Simulation summary

WMoSe2Te2 (space group P3m1) by rev-vdW-DF2 => unit-cell edge length a 3.418 angstrom, c-axis length 13.53 angstrom
Al$_3$As$_3$MgMn$_6$ (space group #187) by DFT (LDA) => magnetization M 0.82 Bohr magnetons per atom
AsCuNa (space group #194), neutral vacant Cu site, 24-atom cell by DFT-PBE (remark: doubtful) => near-Fermi-level density of states (DOS, window half-width ≈ 0.4 eV) 0.603 states/eV per atom
AsCaFe$_2$P (space group #107) by DFT-PBE => formation energy per atom -0.70 eV atom⁻¹
BaCa$_3$Cl$_4$F$_4$ (space group #107) by DFT-PBE => calculated band gap E$_g$ 5.57 eV
MgHfTa2O8 (space group C2), neutral Hf interstitial, 24-atom cell, from the pure elements by DFT-PBE (remark: doubtful) => E$_{form}$ 3.22 eV
TiSnS4 (space group Imma) by PET-OMat-S+D3(BJ) (machine-learned potential) => bulk elastic modulus 46 GPa
L12 Ag$_3$Au (space group #221) by WC => near-Fermi-level density of states (DOS, window half-width ≈ 0.4 eV) 0.272 states/eV per atom, ΔE$_{mix}$ vs. Fm$\bar{3}$m Ag and Fm$\bar{3}$m Au -47.08 meV atom⁻¹
C$_2$MoTa (space group #187) by DFT-PBEsol => cell volume per atom 10.7 A^3/atom
LiNbS3 (space group R3c), (11-20) surface, 9.5 Å film by DFT-PBEsol => electron affinity 5.23 eV
alpha-lead(II) oxide by SevenNet-l3i5 (machine-learned potential) (remark: doubtful: it includes the strain energy of another functional's geometry) => formation energy per atom -1.12 eV atom⁻¹; vs measured: formation enthalpy -219 kJ/mol (litharge, 298 K)
CoFe$_7$ (space group #229), Pt on the Co site, 1 in 4 by DFT (LDA) => substitution energy E$_{sub}$ 0.19 eV
tungsten ditelluride, atomically thin sheet, under +1% of biaxial strain in its plane by DFT (r2SCAN) => valence band maximum below the vacuum level 4.83 eV
N$_2$ScY (110) surface (space group #123), 11.8 Å film by hybrid DFT (HSE06) => calculated direct band gap 1.071 eV
Se$_3$TeW$_2$ (space group #156), As on the Se site (site 3 of 3), 16.7% As by DFT-PBEsol => calculated energy separation between the highest filled and lowest empty states 0.000 eV
YSc2In2N5 (space group Imm2), (010) surface, 6.9 Å film by r2SCAN+rVV10 => γ$_{surf}$ 1.29 J/m²